DFT results

[ωB97M-V//ωB97X-D3(BJ)] gas-phase dissociative electron attachment e⁻ + Ni(CO)2(CNMe) → Ni(CO)2⁻ + CNMe, CNMe: methyl isocyanide (remark: not checked against measurements; the double hybrid and the other functionals disagree): minimum energy thermochemically required for the reaction at 0 K = 0.97 eV
[ωB97M-V/C-PCM//B3LYP-D4] the aqueous cleavage of the Si-N bond of Si(NH2)(OH)2-N(SiH3)2 (a cluster model of silicon nitride) by F⁻, 3 further explicit waters, etchant at 1 mol/L, associative path (remark: this method missed its lab check; the change with temperature is unreliable; ωB97M-V's Si-N barriers are far below those from measured etch rates): log10 k (Eyring, per bond, k in s⁻¹, 80 °C, 1 M etchant) = -0.2
[optB88-vdW//rev-vdW-DF2] reaction Cu(iPr-amd)* → Cu(CH3CH(CH2)NC(CH3)NCH(CH3)CH3)* + H* on Al-terminated θ-CuAl2(001) precovered with 6.6 CH3 per nm², 1.83 nm² cell, iPr-amd: N,N'-diisopropylacetamidinate (remark: the same calculation in rev-vdW-DF2 missed its lab check on clean surfaces' barriers; the surface itself rearranges; the layer rearranges into a higher form than its reference, and a lower one may exist): transition-state energy relative to the adsorbed reactant = 1.92 eV, E_TS relative to the gas-phase reactant = -1.57 eV, transition-state energy relative to that on the clean surface, both referenced to the gas phase = 1.35 eV
[r2SCAN on r2SCAN+rVV10 geometries] amorphous GeO2 network, reaction Ge-O + H2O → Ge-OH + H-O of one molecule with one Ge-O bond, representative scissile bond of 1.75 Å, attacked Ge center 4-fold coordinated by O, departing O 2-fold by Ge with a bond angle of 122° (remark: the same calculation in r2SCAN+rVV10 missed its lab check on reaction energies; a learned potential made the glass; the attacked bond doesn't fully break): energy of the product minus that of the free molecule plus the empty glass = 0.32 eV